According to r2SCAN, DyNiSb2 [#129] has a formation energy of -0.76 eV/atom.